According to DFT (r2SCAN), CsEu(CO3)2 in C2/c has a Cs-site Vzz of -3.10 ×10²¹ V/m², an asymmetry parameter of the electric field gradient at Cs of 0.51, a magnitude of CQ(Cs) of 0.257 MHz, a position of the highest-frequency peak in the cesium NQR spectrum of 0.054 MHz, a C-site Vzz of 2.85 ×10²¹ V/m² and an asymmetry parameter of the electric field gradient at C of 0.12. At the r²SCAN+rVV10 level, rubidium thallium chloride (Rb2Tl2Cl5) in No. 46 shows a density of states at the Fermi level of 0.11 per eV per atom. At the DFT (r2SCAN) level, the Co-Pt-Zn compound CoPtZn2 in No. 225 shows a cobalt 3d occupation number per atom of 7.9, a centre of gravity of the occupied Co 3d states with respect to the Fermi energy of -2.08 eV, a platinum 5d occupation number per atom of 9.3, a centre of gravity of the occupied Pt 5d states with respect to the Fermi energy of -3.72 eV, a zinc 3d occupation number per atom of 10 and a centre of gravity of the occupied Zn 3d states with respect to the Fermi energy of -7.45 eV. At the DFT (r2SCAN) level, silver iridium oxide (AgIr3O9) in No. 11 shows a heat of formation of -0.60 eV per atom. At the DFT (r2SCAN) level, Sc8As4Se3 in No. 12 shows a scandium 3d density of states at the Fermi energy per eV per scandium atom of 0.78, an arsenic 4s density of states at the Fermi energy per eV per arsenic atom of 0.002, an arsenic 4p density of states at the Fermi energy per eV per arsenic atom of 0.065 and a selenium 4p density of states at the Fermi energy per eV per selenium atom of 0.062. At the DFT (r2SCAN) level, the Ba-Pt-Zn compound BaPt4Zn9 in No. 140 shows a (ρλ)_max (worst transport axis) of 17.1 ×10⁻¹⁶ Ω m². At the DFT (r2SCAN) level, Nb4BC2 in No. 63 shows an unscreened Drude plasma energy of 3.10 eV, a minimum unscreened plasma energy over polarizations of 2.77 eV, a lowest plasmon frequency of 22.40 eV, a −ε′/ε″ (633 nm) of 0.05, a solar energy absorption of an opaque layer of 42 % and a visible transmittance T_vis at a film thickness of 10 nm of 22 %. At the r²SCAN + SOC level, LiAlP2Se6 in No. 5 shows a spin-splitting energy ΔE (VB) of 75 meV, a coefficient α of the SOC-induced valence-band spin splitting of 0.43 eV Å and a magnitude of the conduction-band spin splitting of 77 meV. At the hybrid DFT (HSE06) level, PaICl6 in No. 2 shows a computed Eg^dir of 2.86 eV, a computed band gap including spin-orbit coupling of 2.65 eV and a computed Eg^dir (with SOC) of 2.69 eV. According to DFT (r2SCAN), the Rh-Au-Bi compound RhAuBi2 in No. 164 has a mean Bader charge on rhodium atoms of -0.49 e, a mean Bader charge on gold atoms of -0.50 e and a mean Bader charge on bismuth atoms of 0.50 e. At the DFT (r2SCAN) level, NiGaIO6 in No. 163 shows an atomic volume of 10.6 Å³ per atom. According to DFT (r2SCAN), the Sr-Cu-Zn-Al compound SrCu2ZnAl in No. 44 has a strontium 4d density of states at the Fermi energy per eV per strontium atom of 0.47, a copper 3d density of states at the Fermi energy per eV per copper atom of 0.092, a zinc 3d density of states at the Fermi energy per eV per zinc atom of 0.010 and an aluminum 3p density of states at the Fermi energy per eV per aluminum atom of 0.67. At the DFT (r2SCAN) level, KPbB5O9 in P21/c shows a me* of 2.00 m_0. According to DFT (r2SCAN), the Ti-Ta-Ru compound Ti2Ta3Ru in No. 194 has an atomic volume of 17.8 Å³ per atom. At the DFT (r2SCAN) level, LaYMo2Si2C in No. 8 shows an average Bader volume of La of 20.9 Å3, an average Bader volume of Y of 15.6 Å3, an average Bader volume of Mo of 17.8 Å3, an average Bader volume of Si of 21.7 Å3 and an average Bader volume of C of 14.5 Å3. At the DFT (r2SCAN) level, rubidium neptunium fluoride (RbNp2F8) in No. 12 shows a magnetic moment per atom of 0.64 Bohr magnetons per atom.